N adlayer on the Si-terminated TaSi2(10-12) surface, lateral cell area: 1.53 nm² | RPBE//rev-vdW-DF2 (remark: not checked against measurements; the surface itself rearranges; may be far too high, as forms that rebuild the surface were set aside) | mean formation energy per adsorbate (16.4 per nm², against N2(g)): -0.25 eV
low-density amorphous InGaZnO4 (4.75 g/cm³), O atom (neighbours Zn at 1.87 Å (which has 3 O), In at 2.09 Å (5 O), In at 2.10 Å (5 O)), defect-free quenched configuration #4 | LAK ΔSCF on r²SCAN geometries (remark: not checked against measurements; a learned potential made the glass) | core-level O 1s binding-energy shift (relative to its element's mean in the defect-free film): -0.07 eV
coherent epitaxial Ir layer on clean MgO(100), 1 monolayer | r²SCAN+rVV10 | work function: 5.57 eV | shortest distance from the first layer to substrate O: 2.34 Å | Bader charge per atom of the first layer: -0.16 e | magnitude of the top layer's Hirshfeld spin moment per atom: 1.83 μB | top layer's d-band centre relative to the Fermi level: -1.40 eV
amorphous In-Ga-Zn oxide (In:Ga:Zn = 10:1:1), O atom (neighbours Ga at 1.92 Å (which has 5 O), In at 2.05 Å (5 O), In at 2.13 Å (5 O)), defect-free, quenched sample 2, 1 eV broadening, energy scale calibrated to ZnO's measured peak | r²SCAN with a full core hole (remark: not checked against measurements; a learned potential made the glass) | peak cross-section of the O K-edge absorption (1st of 4 peaks): 0.98 Mb | peak cross-section of the O K-edge absorption (2nd of 4 peaks): 0.75 Mb | peak cross-section of the O K-edge absorption (3rd of 4 peaks): 0.61 Mb | peak cross-section of the O K-edge absorption (4th of 4 peaks): 0.45 Mb
α-cristobalite SiO2(101) with 4.9 single silanols per nm², etch step (*CH2)2(*O)SiF + H(g) → (*CH2)(*O)SiF• + *CH3 (H• breaking the Si-C back bond, from the C side; CH2 in place of two of the site's O neighbours), 1.63 nm² cell | r²SCAN+rVV10 (remark: this method missed its lab check on barriers; semilocal DFT tends to lower or remove radicals' barriers) | activation barrier (from the adsorbed state): 1.16 eV | transition-state energy (relative to the separated reactants): 1.08 eV | overall barrier (largest rise from any state to a later one): 1.16 eV
clean tungsten (110) surface, inhibitor layer of 1-hexene (bound by BuCHCH2 → C6H11* + ½ H2), 0.7 molecules per nm² in a 1.48 nm² surface cell | r²SCAN+rVV10 | mean length of the C-W bonds to the surface: 2.34 Å | mean Bader charge of a molecule's largest adsorbed fragment: -1.02 e | change in the cell's dipole moment from the uninhibited surface (positive if its positive end points outward): 0.68 e Å
hexagonal niobium disilicide (NbSi2) (No. 180), vacancies created by randomly removing Nb atoms, 37% of Nb sites, equivalent to 12.2 per 100 total lattice sites | DFT-PBEsol | density: 4.62 g/cm³ | volume change from the perfect crystal with as many sites (uncertain by 0.5 points or more): -4.5 %
reaction N2* → 2 N* on Si-terminated tetragonal MoSi2(112) precovered with 16.9 Si per nm², lateral cell area: 1.24 nm² | rev-vdW-DF2 (remark: not checked against measurements; the surface itself rearranges; the layer rearranges into a lower form than its reference; the layer has a lower arrangement that the search missed) | reaction energy (each species adsorbed separately): -1.36 eV
H adsorbed on clean Rh(111), coverage 16.1 nm⁻², reaction H(g) → H(surface), A = 0.75 nm² per surface cell | RPBE//r²SCAN+rVV10 (remark: r2SCAN+rVV10 missed its lab check; r2SCAN+rVV10's magnetism here may be an artefact) | mean reaction energy (from zero up to this coverage): -2.60 eV
Si(110), with one H on each top Si atom, etch step (*Si)SiF3 + HF(g) + HF(g) → *SiH + HF(g) + SiF4(g) (HF breaking the last Si-Si back bond, with a second HF as the proton's relay; once the site has reacted with 2 HF), 1.25 nm² cell | HSE06-D3(BJ)//r²SCAN+rVV10 (remark: not checked against measurements; may include the relief of strain in an etched pit) | reaction energy (from the separated reactants to the separated products): -2.38 eV | reaction energy (from the separated reactants to the adsorbed products, before desorption): -2.83 eV | desorption energy of both gaseous products: 0.45 eV
tetragonal Ru2Al3 (No. 139), Al self-interstitial | r²SCAN + defect scattering theory (remark: not checked against measurements; may not be converged with the cell's size; a host atom left its site as it relaxed) | residual resistivity in the dilute limit (averaged over directions): 26.1 μΩ cm per at.% | residual resistivity in the dilute limit (along a): 12.5 μΩ cm per at.% | residual resistivity in the dilute limit (along c): 53.2 μΩ cm per at.%
Cu substituted at the W position in non-crystalline W2C, mean across local environments, one per site | DFT (r2SCAN) (remark: not checked against measurements; a learned potential made the glass; only 2 sites gave a value; sites were chosen for an easy hop of the host's atom) | binding energy to a neighbouring W vacancy (positive if they attract): -0.43 eV | activation energy of the vacancy hop relative to W's own (barrier difference less binding): 0.09 eV